Task: estimate the r2SCAN meta-GGA result for the Y-Ga compound Y5Ga3 [P6_3/mcm, no. 193].
Answer: density 5.12 g/cm³

Q: What does r2SCAN meta-GGA give for the Sc-Mg-Ag compound Sc4Mg5Ag2 [P2/m, no. 10] (remark: elastically unstable)?
A: The density is 3.48 g/cm³.

Task: estimate the r2SCAN+rVV10 result for the yttrium silver bismuth sulfide YAgBi2S5 [Cmc2_1, no. 36].
Answer: density 5.86 g/cm³

Task: estimate the r2SCAN+U result for the calcium manganese ruthenium oxide Ca2MnRuO6 [P2_1/c, no. 14].
Answer: density 4.96 g/cm³

Q: What does r2SCAN meta-GGA give for the calcium gallium niobium oxide CaGaNbO5 [C2/c, no. 15]?
A: The density is 4.53 g/cm³.

Q: What does r2SCAN meta-GGA give for CsMgAsO4·6H2O [F-43m, no. 216] (remark: elastically unstable)?
A: The density is 2.55 g/cm³.
Experiment gives it a density of 2.54 g/cm³ (291.35 K).

Q: What does r2SCAN meta-GGA give for UAu2 [P6/mmm]?
A: The density is 16.7 g/cm³.

Task: estimate the r2SCAN meta-GGA result for ScSeS [P21].
Answer: density 4.13 g/cm³

Q: What does r2SCAN meta-GGA give for CsV2O4(IO3)3 [Ima2]?
A: The density is 4.61 g/cm³.

Task: estimate the r2SCAN meta-GGA result for the Ba-Ca-Mg-Sn compound Ba2CaMg3Sn4 [P-4m2, no. 115].
Answer: density 4.62 g/cm³

Task: estimate the r2SCAN+rVV10 result for BiInSn2S5 [Cmc21].
Answer: density 5.34 g/cm³

Q: What does r2SCAN meta-GGA give for the Sc-Co-Pd compound Sc4CoPd [C2/c, no. 15]?
A: The density is 4.78 g/cm³.

Task: estimate the r2SCAN meta-GGA result for Pu [P63/mmc].
Answer: density 16 g/cm³
In experiments on Pu (P21/m), the density is 19.81 g/cm³ (298 K, X-ray density).

Q: What does r2SCAN meta-GGA give for Y2CuAu3 [P4mm]?
A: The density is 11.4 g/cm³.

Q: What does r2SCAN meta-GGA give for BiAgSF2 [Cmcm, no. 63] (remark: elastically unstable)?
A: The density is 6.52 g/cm³.

Task: estimate the r2SCAN+rVV10 result for the lanthanum indium selenide LaInSe2 [Amm2, no. 38].
Answer: density 6.53 g/cm³

Task: estimate the r2SCAN meta-GGA result for the Y-Zn-Ga compound YZn5Ga2 [Immm, no. 71].
Answer: density 6.82 g/cm³

Task: estimate the r2SCAN meta-GGA result for Ta6MnRu5 [Immm].
Answer: density 14.7 g/cm³

Q: What does r2SCAN meta-GGA give for the bismuth copper ruthenium oxide Bi2CuRuO6 [P2_1/c, no. 14] (remark: elastically unstable)?
A: The density is 9.06 g/cm³.

Task: estimate the r2SCAN meta-GGA result for InSn4S5 [I4/m].
Answer: density 5.15 g/cm³

Task: estimate the r2SCAN meta-GGA result for the palladium iridium telluride Pd2IrTe4 [C2/m, no. 12] (remark: elastically unstable).
Answer: density 9.43 g/cm³

Q: What does r2SCAN meta-GGA give for the Ba-Zn-Al compound Ba2ZnAl2 [Immm, no. 71] (remark: elastically unstable)?
A: The density is 4.04 g/cm³.

Q: What does r2SCAN+U give for the bismuth iron titanium oxide Bi2FeTiO6 [Pm, no. 6]?
A: The density is 7.30 g/cm³.

Task: estimate the r2SCAN meta-GGA result for AuCu2PSe4 [I-42m, no. 121].
Answer: density 6.45 g/cm³

Task: estimate the r2SCAN+rVV10 result for the lithium bismuth oxide LiBiO2 [Ibam, no. 72].
Answer: density 7.35 g/cm³

Q: What does r2SCAN meta-GGA give for hexagonal copper(II) sulfide?
A: The density is 4.73 g/cm³.
In the lab, it shows a density of 4.6 g/cm³ (hexagonal, 298 K).

Task: estimate the r2SCAN meta-GGA result for Ti5Ge2Si2 [Cmce, no. 64] (remark: elastically unstable).
Answer: density 5.13 g/cm³

Q: What does r2SCAN+U give for the cesium titanium fluoride CsTiF4 [P4/nmm, no. 129]?
A: The density is 4.12 g/cm³.

Task: estimate the r2SCAN+U result for AgMn3B4O12 [R32, no. 155].
Answer: density 4.39 g/cm³

Task: estimate the r2SCAN meta-GGA result for the Mg-Al compound Mg5Al9 [R-3m, no. 166].
Answer: density 2.27 g/cm³

Task: estimate the r2SCAN meta-GGA result for BaRhO3 [P63/mmc] (remark: elastically unstable).
Answer: density 6.69 g/cm³

Q: What does r2SCAN+rVV10 give for C9H3DyO6 [P4_322, no. 95]?
A: The density is 1.69 g/cm³.